Computed values

Compound, Space group, Functional, Lowest optical phonon at the zone centre (negative if imaginary) [cm⁻¹]
chlorine azide (N3Cl), Cmc2_1, DFT (LDA), 70.66